Calculated properties

L12 PdCu3 by LDA (VWN) → density of states within about 0.2 eV of the Fermi energy 0.393 states/eV per atom, average Fermi velocity 6.785 10⁵ m/s
Au2AgZn [#123] by GAM → density of states within about 0.2 eV of the Fermi energy 0.285 states/eV per atom, average Fermi velocity 10.49 10⁵ m/s
Ag2NiCu2Al5 [Cm] by PBEsol → density of states within about 0.2 eV of the Fermi energy 0.231 states/eV per atom
BaPd3Ge [#107] by MS-B86bl → density of states within about 0.2 eV of the Fermi energy 0.316 states/eV per atom